Simulation summary

| Crystal | System | Functional | Remark | Result |
|---|---|---|---|---|
| hydroxylated m-HfO2(-111) (2.3 terminal OH/nm², 2.3 bridging OH/nm²) | reaction MoCl5 → MoCl4* + Cl*, 1.31 nm² supercell | HSE06-D3(BJ)//r2SCAN+rVV10 | r2SCAN+rVV10 missed its lab check on barriers; a higher saddle may lie on the way; an unconfirmed saddle; includes a rearrangement of the surface; other bonds change too; the saddle covers only part of the step; the saddle may be that of another motion | surface reaction barrier starting from the adsorbed state 0.26 eV |
| W (110), bare | tetrakis(dimethylamido)hafnium adsorbed on a full inhibitor layer of phenol (bound by phenol → C6H5O* + ½ H2; 2.7 per nm²), 1.48 nm² supercell | transition-state theory on optB88-vdW//r2SCAN+rVV10 | not checked against measurements; with estimated vibrations | Arrhenius activation energy E_a,des for desorption of the intact molecule, T = 250 °C 1.07 eV; log10 of the molecular desorption rate constant in s⁻¹ at 150 °C 6.3; log10 of the molecular desorption rate constant in s⁻¹ at 250 °C 8.8; log10 of the molecular desorption rate constant in s⁻¹ at 350 °C 10.4 |
| wurtzite-structure (B4) CoO(0001) with 5.7 bridging OH per nm², standing in for the native oxide of cobalt | reaction O-H* + Hf(NMe2)4 → O-Hf(NMe2)3* + HNMe2 (Hf(NMe2)4 = tetrakis(dimethylamido)hafnium) at a full inhibitor layer of ethanol (bound by EtOH + OH* → C2H5O* + H2O; 5.7 per nm²), less one molecule per cell,, 1.40 nm² supercell, gas pressure 10 Pa | transition-state theory on HSE06-D3(BJ)//r2SCAN+rVV10 | not checked against measurements; with estimated vibrations | log10 of the first-order rate constant for reaction of the adsorbed species, in s⁻¹, at 250 °C -6.6 |
| α-cristobalite SiO2(101) with 4.9 single silanols per nm² | reaction O-H* + Hf(MeCp)2Me(OMe) → O-Hf(MeCp)2Me* + MeOH (Hf(MeCp)2Me(OMe) = methoxo(methyl)bis(methylcyclopentadienyl)hafnium), 1.63 nm² cell | r2SCAN+rVV10 | not checked against measurements | reaction energy from the separated reactants to the adsorbed products -1.53 eV; E(separated products) − E(separated reactants) -0.78 eV; byproduct desorption energy, E_des 0.75 eV |
| Si(100)-(2×1), with one NH2 and one H on each dimer, and every NH2 on the same side of the row | reaction Ru(tmm)(CO)3 → Ru(tmm)(CO)2* + CO (Ru(tmm)(CO)3 = tricarbonyl(trimethylenemethane)ruthenium) at a full inhibitor layer of butanethiol (bound by BuSH + NH2* → C4H9S* + NH3; 3.4 per nm²), 1.18 nm² cell, gas at 10 Pa | transition-state theory on HSE06-D3(BJ)//r2SCAN+rVV10 | not checked against measurements; a higher saddle may lie on the way; with estimated vibrations | log10 of the net rate per site in s⁻¹ at 150 °C, ignoring competing reactions -23.8; log10 of the net rate per site in s⁻¹ at 250 °C, ignoring competing reactions -19.3; log10 of the net rate per site in s⁻¹ at 350 °C, ignoring competing reactions -16.1 |
| clean TiN (100) facet | tricarbonyl(trimethylenemethane)ruthenium adsorbed on a full inhibitor layer of benzoic acid (bound by PhCOOH → C7H5O2* + ½ H2; 5.6 per nm²), 1.78 nm² supercell, gas pressure 10 Pa | transition-state theory on rev-vdW-DF2//r2SCAN+rVV10 | not checked against measurements; with estimated vibrations | log10 of the equilibrium fractional coverage of the molecular (non-dissociated) precursor state at 250 °C, ignoring its reactions -11.3 |
| H-capped germanium (100)-(2×1) surface, one H on each atom of the dimers | reaction Ge-H* + Si2H6 → Ge-SiH3* + SiH4, 1.28 nm² supercell, gas pressure 10 Pa | transition-state theory on HSE06-D3(BJ)//r2SCAN+rVV10 | r2SCAN+rVV10 missed its lab check on sticking probabilities; other bonds change too; with estimated vibrations | log10 of the first-order rate constant for reaction of the adsorbed species, in s⁻¹, at 250 °C -6.7 |
| Cu (111), bare | reaction C12H28NSi* + H2O → SiMe2(nOct)(NMe2) + OH* at a full inhibitor layer of (dimethylamino)dimethyl(octyl)silane (bound by SiMe2(nOct)(NMe2) → SiC12H28N* + ½ H2; 1.3 per nm²), 1.48 nm² supercell, gas pressure 10 Pa | transition-state theory on optB88-vdW//r2SCAN+rVV10 | r2SCAN+rVV10 missed its lab check on layers' densities and losses; crowded by its periodic images | log10 of the net rate per site in s⁻¹ at 150 °C, ignoring competing reactions -5.5; log10 of the net rate per site in s⁻¹ at 250 °C, ignoring competing reactions -4.2; log10 of the net rate per site in s⁻¹ at 350 °C, ignoring competing reactions -3.3; log10 of the net rate per site in s⁻¹ at 450 °C, ignoring competing reactions -2.6 |
| Ru (0001), bare | HfCl4 adsorbed on a full inhibitor layer of 1-octanethiol (bound by OctSH → C8H17S* + ½ H2; 5.7 per nm²), less one molecule per cell,, 1.57 nm² supercell | r2SCAN+rVV10 | not checked against measurements; it binds more strongly between the inhibitors; the reference layer relaxed to a lower form | E_ads of the molecule (negative = bound) -0.35 eV |
| bare Ir(111) | MoO2Cl2 adsorbed on a full inhibitor layer of aniline (bound by aniline → aniline*; 1.3 per nm²), less one molecule per cell,, 1.59 nm² cell | transition-state theory on r2SCAN+rVV10 | not checked against measurements; a better pose may have been missed; with estimated vibrations | Arrhenius activation energy E_a,des for desorption of the intact molecule, T = 400 °C 2.58 eV; log10 of the prefactor of molecular desorption in s⁻¹ at 400 °C 17.9; log10 of the molecular desorption rate constant in s⁻¹ at 250 °C -7.0; log10 of the molecular desorption rate constant in s⁻¹ at 400 °C -1.4; log10 of the molecular desorption rate constant in s⁻¹ at 550 °C 2.1 |
| Cu2O(100) with 5.6 bridging OH per nm² (a model of copper's native oxide), carrying the product of O-H* + MoOF4 → O-MoOF3* + HF | reaction MoOF3* + H2 → MoHOF2* + HF, 1.43 nm² supercell | rev-vdW-DF2//r2SCAN+rVV10 | not checked against measurements; the precursor's own reaction is doubtful | surface reaction barrier starting from the adsorbed state 1.10 eV; transition-state energy relative to the separated reactants 1.03 eV; reaction energy from the separated reactants to the adsorbed products 0.88 eV; E(separated products) − E(separated reactants) 1.33 eV; byproduct desorption energy, E_des 0.44 eV |
| clean NiAl (110) facet | reaction Ru(EtCp)2 → C14H17Ru* + H* (by C-H scission; Ru(EtCp)2 = bis(ethylcyclopentadienyl)ruthenium) at a full inhibitor layer of aniline (bound by aniline → C6H6N* + ½ H2; 4.3 per nm²), less one molecule per cell,, 0.92 nm² supercell | rev-vdW-DF2//r2SCAN+rVV10 | not checked against measurements | transition-state energy relative to the separated reactants 1.25 eV; ΔE_TS = E_TS(with inhibitor) − E_TS(without inhibitor), best site on each surface 1.22 eV; reaction energy from the separated reactants to the adsorbed products 0.00 eV |
| hydroxylated monoclinic ZrO2(-111), with 4.5 bridging OH per nm², carrying the product of Ru(dmbd)(CO)3 → Ru(dmbd)(CO)2* + CO | reaction Ru(dmbd)(CO)2* + H2 → Ru(dmbd)(CO)(H2)* + CO, 1.33 nm² cell | r2SCAN+rVV10 | - | Ru–H bond length of the newly formed bond in the product 1.69 Å |
| Rh (111), bare | reaction RuO4 → RuO3* + O*, 0.99 nm² supercell | r2SCAN+rVV10 | this method missed its lab check on barriers; a bond of the adsorbed molecule is much longer than in the gas; a higher saddle may lie on the way; a lower path may exist; r2SCAN+rVV10's magnetism here may be an artefact | surface reaction barrier starting from the adsorbed state 0.06 eV |
| (0001)-oriented β-Si3N4 surface exposing 6.0 Si-H sites/nm² and 6.0 NH sites/nm² | reaction Si-H* + Hf(NMe2)4 → Si-NMe2* + HfH(NMe2)3 (Hf(NMe2)4 = tetrakis(dimethylamido)hafnium), 1.50 nm² supercell | HSE06-D3(BJ)//r2SCAN+rVV10 | not checked against measurements | reaction energy from the separated reactants to the adsorbed products -0.18 eV; E(separated products) − E(separated reactants) 0.23 eV; byproduct desorption energy, E_des 0.41 eV |
| hydroxylated wurtzite ZnO(0001), with 5.6 bridging OH per nm² | bis(ethylcyclopentadienyl)ruthenium adsorbed on a full inhibitor layer of butanethiol (bound by BuSH + OH* → C4H9S* + H2O; 5.5 per nm²), less one molecule per cell,, 1.44 nm² cell, gas at 10 Pa | transition-state theory on rev-vdW-DF2//r2SCAN+rVV10 | not checked against measurements; the polar slab has an unscreened field; with estimated vibrations | log10 of the equilibrium fractional coverage of the molecular (non-dissociated) precursor state at 250 °C, ignoring its reactions -10.3 |